Calculated properties

compound  symmetry  method  result
Cs$_{2}$KAs  P6$_{3}$/mmc  r2SCAN+rVV10  per-axis rms displacement of Cs atoms from equilibrium at 298 K 0.191 Å; per-axis rms displacement of K atoms from equilibrium at 298 K 0.202 Å; per-axis rms displacement of As atoms from equilibrium at 298 K 0.156 Å
CsHgAsS3  P21/c  r2SCAN+rVV10  per-axis rms displacement of Cs atoms from equilibrium at 298 K 0.174 Å; per-axis rms displacement of Hg atoms from equilibrium at 298 K 0.163 Å; per-axis rms displacement of As atoms from equilibrium at 298 K 0.131 Å; per-axis rms displacement of S atoms from equilibrium at 298 K 0.149 Å
BaGdAgS$_{3}$  Cmcm  r2SCAN+rVV10  per-axis rms displacement of Ag atoms from equilibrium at 298 K 0.111 Å; per-axis rms displacement of Ba atoms from equilibrium at 298 K 0.110 Å; per-axis rms displacement of Gd atoms from equilibrium at 298 K 0.086 Å; per-axis rms displacement of S atoms from equilibrium at 298 K 0.094 Å
Na$_{2}$AgSb  Cmcm  r2SCAN+rVV10  per-axis rms displacement of Na atoms from equilibrium at 298 K 0.164 Å; per-axis rms displacement of Ag atoms from equilibrium at 298 K 0.144 Å; per-axis rms displacement of Sb atoms from equilibrium at 298 K 0.116 Å
MgPtF$_{6}$  R$\bar{3}$  r²SCAN  per-axis rms displacement of Mg atoms from equilibrium at 298 K 0.090 Å; per-axis rms displacement of Pt atoms from equilibrium at 298 K 0.077 Å; per-axis rms displacement of F atoms from equilibrium at 298 K 0.111 Å
grossite CaAl$_{4}$O$_{7}$  -  r²SCAN  per-axis rms displacement of Ca atoms from equilibrium at 298 K 0.079 Å; per-axis rms displacement of Al atoms from equilibrium at 298 K 0.067 Å; per-axis rms displacement of O atoms from equilibrium at 298 K 0.082 Å
InTaO$_{4}$  Pnc2  r²SCAN  per-axis rms displacement of In atoms from equilibrium at 298 K 0.064 Å; per-axis rms displacement of Ta atoms from equilibrium at 298 K 0.057 Å; per-axis rms displacement of O atoms from equilibrium at 298 K 0.076 Å
Al$_{2}$IrO$_{6}$  P4$_{2}$/mnm  r²SCAN  per-axis rms displacement of Al atoms from equilibrium at 298 K 0.058 Å; per-axis rms displacement of Ir atoms from equilibrium at 298 K 0.043 Å; per-axis rms displacement of O atoms from equilibrium at 298 K 0.063 Å
Mo4Ni2C  Fd-3m  r²SCAN  per-axis rms displacement of Mo atoms from equilibrium at 298 K 0.060 Å; per-axis rms displacement of Ni atoms from equilibrium at 298 K 0.065 Å; per-axis rms displacement of C atoms from equilibrium at 298 K 0.065 Å
AgCu$_{2}$TaS$_{4}$  P$\bar{4}$2m  r²SCAN  per-axis rms displacement of Ag atoms from equilibrium at 298 K 0.159 Å; per-axis rms displacement of Cu atoms from equilibrium at 298 K 0.127 Å; per-axis rms displacement of Ta atoms from equilibrium at 298 K 0.086 Å; per-axis rms displacement of S atoms from equilibrium at 298 K 0.109 Å
SrThP$_{2}$S$_{8}$  P4$_{2}$/mbc  r2SCAN+rVV10  per-axis rms displacement of Sr atoms from equilibrium at 298 K 0.121 Å; per-axis rms displacement of Th atoms from equilibrium at 298 K 0.099 Å; per-axis rms displacement of P atoms from equilibrium at 298 K 0.103 Å; per-axis rms displacement of S atoms from equilibrium at 298 K 0.121 Å
half-Heusler NbFeSb  -  r²SCAN  per-axis rms displacement of Nb atoms from equilibrium at 298 K 0.059 Å; per-axis rms displacement of Fe atoms from equilibrium at 298 K 0.059 Å; per-axis rms displacement of Sb atoms from equilibrium at 298 K 0.059 Å
BiInO$_{3}$  Pna2$_{1}$  r²SCAN  per-axis rms displacement of Bi atoms from equilibrium at 298 K 0.082 Å; per-axis rms displacement of In atoms from equilibrium at 298 K 0.072 Å; per-axis rms displacement of O atoms from equilibrium at 298 K 0.091 Å
DyNbO$_{4}$  C2/c  r²SCAN  per-axis rms displacement of Dy atoms from equilibrium at 298 K 0.064 Å; per-axis rms displacement of Nb atoms from equilibrium at 298 K 0.062 Å; per-axis rms displacement of O atoms from equilibrium at 298 K 0.082 Å
AlCr$_{4}$Se$_{8}$  F$\bar{4}$3m  r²SCAN  per-axis rms displacement of Al atoms from equilibrium at 298 K 0.099 Å; per-axis rms displacement of Cr atoms from equilibrium at 298 K 0.109 Å; per-axis rms displacement of Se atoms from equilibrium at 298 K 0.105 Å
PtScTaO$_{6}$  P4$_{2}$nm  r²SCAN  per-axis rms displacement of Pt atoms from equilibrium at 298 K 0.047 Å; per-axis rms displacement of Sc atoms from equilibrium at 298 K 0.067 Å; per-axis rms displacement of Ta atoms from equilibrium at 298 K 0.056 Å; per-axis rms displacement of O atoms from equilibrium at 298 K 0.074 Å